Calculated properties

Within r²SCAN+rVV10, a surface Mo atom (bonded to H and 10 Mo; level with the adsorbate-free surface's top heavy atom; one of 2 alike) beside reacted HF (split into F (on Mo) and H (on Mo)) on pristine Mo(110) (coverage 0.89 per nm²) (remark: other products may be lower) is found to have a Mo-H bond distance of 1.91 Å, a d_min(Mo–Mo) of 2.66 Å and a maximum Mo–Mo bond length of 3.14 Å.
Within HSE06, Sc on Hf's site in monoclinic HfO2 in P21/c (charge 0, spin 1/2, about C1 symmetry, nucleus: O with 2 Hf at 2.02 to 2.03 Å and 1 Sc at 2.14 Å, 2.75 Å from the atom with the most spin) (remark: a lower, rearranged state exists) is found to have a ¹⁷O Fermi contact term of -3.66 MHz, a ¹⁷O dipolar hyperfine coupling T (A∥ = a_iso + 2T) of -5.14 MHz, a ¹⁷O NQCC of 0.81 MHz, a quadrupolar asymmetry parameter ηQ of 0.44, a ∫(ρ↑ − ρ↓) dV over the atom's Voronoi cell of 0.028 electrons and a Ns↑ − Ns↓ in the atom's PAW sphere of 0.001 electrons.
An O atom (bonded to 3 In; 2.65 Å from the defect) at interstitial H (charge +1; as a hydroxyl; nearest metals In at 2.6 Å, In at 2.6 Å, In at 2.7 Å, Ga at 2.8 Å and In at 3.0 Å) in a-In–Ga–Zn–O with cation ratio In:Ga:Zn = 4:2:3 was studied in LAK on r²SCAN geometries (remark: such values missed their lab check; a learned potential made the glass), where its C_Q(¹⁷O) equals 5.25 MHz.
Within ωB97X-D3(BJ), gaseous GeMe(OMe)⁺ (doublet, cation of: methoxo(methyl)germanium) is found to have a central atom–ligand distance d(Ge–C) of 1.977 Å, a Ge–O interatomic distance of 1.700 Å and a C-Ge-O bond angle of 109 deg.
a parallel bilayer of WSi2N4 in AbBcBbA BcCaCcB stacking (sites lettered from the bottom, anions in capitals, doped by two symmetric gates, carriers at 300 K, atoms held fixed) was studied in rev-vdW-DF2 with spin-orbit coupling (remark: not checked against measurements; rough if the carriers fill a light pocket), where its EF relative to the VBM (ps = 3×10¹³ cm⁻²) equals -55 meV, its EF relative to the VBM (ps = 1×10¹³ cm⁻²) equals -5 meV, its EF relative to the VBM (ps = 0.3×10¹³ cm⁻²) equals 34 meV, its Fermi level position with respect to the CBM for 0.3×10¹³ electrons/cm² equals -14 meV, its Fermi level position with respect to the CBM for 1×10¹³ electrons/cm² equals 22 meV and its Fermi level position with respect to the CBM for 3×10¹³ electrons/cm² equals 63 meV.
Bis(ethylcyclopentadienyl)ruthenium adsorbed on a full inhibitor layer of (dimethylamino)trimethylsilane (bound by SiMe3(NMe2) + H* → SiC3H9* + C2H7N; 3.9 per nm²) on amorphous Ta₂O₅ with 4.7 OH/nm² (1.27 nm² cell) was studied in ωB97M-V//r²SCAN+rVV10 (remark: not checked against measurements; crowded by its periodic images; one patch of a glass that a learned potential made; the slab has a lower form), where its adsorption energy of the intact molecule, negative when bound equals -0.92 eV.
gaseous SiMe(NCO) (name: (isocyanato)(methyl)silicon) was studied in ωB97M-V//ωB97X-D3(BJ), where its energy change on structural relaxation of the cation after vertical ionization equals -0.42 eV and its energy change of the anion on relaxation from the neutral geometry equals -0.18 eV.
bulk SiGe (F-43m) in which N substitutes for 6.25% of the Si (N_N = 1.5×10²¹ cm⁻³) (ordered alloy, periodic array of neutral dopants, at the undoped r2SCAN lattice, no spin-orbit coupling) was studied in TASK on r²SCAN geometries (remark: not checked against measurements; the conduction band edge is ill-defined), where its shift of the lowest split CBM level upon doping equals -0.508 eV, its lowest-sublevel spectral weight of the split conduction band minimum (CBM) equals 19 %, its ΔE of the second-lowest split CBM level (doped minus undoped) equals 0.118 eV and its Bloch spectral weight of the next-to-lowest level of the split CB edge equals 73 %.